Compound & System & Theory & Remark & Result \\
\hline
Cl-terminated Si(100)-(2×1) (one Cl per dimer atom) & S atom (in O2S; bonded to 2 O, and to Si of the surface) of reacted SO2 (inserted into a surface Si-Si bond), θ = 0.85 nm⁻² & r²SCAN ΔSCF on r²SCAN+rVV10 geometries & its lab check passed, but had no case like this; other products may be lower; less sure, as electrons probably drifted into a level that the hole pulls down & S 2p3/2 core ionization energy (relative to the vacuum level of the surface with no adsorbate, calibrated using one experimental peak) 170.93 eV \\
clean C54-TiSi2(001) slab & S atom (bonded to H and C, and to Ti of the surface) of intact adsorbed MeSH, θ = 0.64 nm⁻² & PBEsol ΔSCF on r²SCAN+rVV10 geometries & its lab check passed, but had no case like this; the thin slab distorts; the surface is metastable, as it has a lower form & EB(S 2p3/2) (EF = 0, calibrated to one experimental line) 163.99 eV \\